Formula	Space group	Case	Functional	Remark	Log10 of the vacancies per host atom needed to trap half of the P (100 °C)	Log10 of the vacancies per host atom needed to trap half of the P (400 °C)	Log10 of the vacancies per host atom needed to trap half of the P (800 °C)
Ti2N	P42/mnm, #136	P bound to the N vacancy	r2SCAN+rVV10 on rescaled r2SCAN geometries	not checked against measurements; the lowest interstitial has a host atom off its site, which may take a high barrier to reach; in the undisturbed crystal it would dissolve less, bind to vacancies more strongly and perhaps move faster	-25.8	-14.1	-8.7
W	Pm-3n, #223	vacancy-trapped phosphorus, energetically preferred site on the W sublattice	PBEsol on rescaled r2SCAN geometries	not checked against measurements	-93.4	-52.2	-33.1